Simulation summary

| compound | space group | functional | remark | E_mix (ref. Li2TiO3 and Li2ZrO3, both C2/c) [meV atom⁻¹] |
|---|---|---|---|---|
| monoclinic TiZrLi4O6 | C2 | LDA | doubtful: it includes the strain energy of another functional's geometry | 4.284 |